{"compound": "CaMnSb₂", "space_group": "P4/nmm", "method": "r²SCAN", "formation energy [eV per atom]": -0.7}
{"compound": "Y₂Cu₂Se", "space_group": "R3̄m", "method": "HSE06", "formation energy [eV per atom]": -0.9}
{"compound": "Fe2Si", "space_group": "P-3m1", "experiment": "Fe2Si (phase not stated): formation enthalpy -77.9 kJ/mol", "method": "r²SCAN", "formation energy [eV per atom]": -0.2}
{"compound": "Fe₅GeB₂", "space_group": "I4/mcm", "method": "r²SCAN+rVV10", "formation energy [eV per atom]": -0.2}
{"compound": "TbNiIn₂", "space_group": "Cmcm", "method": "r²SCAN+rVV10", "formation energy [eV per atom]": -0.6}
{"compound": "Sc₂PdIn₈", "space_group": "P4/mmm", "method": "r²SCAN", "formation energy [eV per atom]": -0.4}
{"compound": "MnHfI6", "space_group": "P-31c", "method": "r²SCAN+rVV10", "formation energy [eV per atom]": -1.0}
{"compound": "Y5Se5S2", "space_group": "C2/m", "method": "r²SCAN+rVV10", "formation energy [eV per atom]": -2.3}
{"compound": "DyTl₇", "space_group": "Fm3̄m", "method": "r²SCAN", "formation energy [eV per atom]": -0.1}
{"compound": "monoclinic Y₂MoO₆", "method": "r²SCAN0", "formation energy [eV per atom]": -3.2}
{"compound": "Cu₂WO₄", "space_group": "P1̄", "method": "HSE06", "formation energy [eV per atom]": -1.4}
{"compound": "La₂Ni₂In", "space_group": "P4/mbm", "method": "r²SCAN", "formation energy [eV per atom]": -0.4}
{"compound": "MnPd₁₂Bi₃", "space_group": "Im3̄m", "method": "r²SCAN", "formation energy [eV per atom]": -0.3}
{"compound": "MgZn₃S₄", "space_group": "P4̄3m", "method": "r²SCAN", "formation energy [eV per atom]": -1.1}
{"compound": "Bi2TeS2", "space_group": "Pnma", "method": "r²SCAN+rVV10", "formation energy [eV per atom]": -0.3}
{"compound": "Ga2Ti2O7", "space_group": "P-1", "method": "r²SCAN", "formation energy [eV per atom]": -2.7}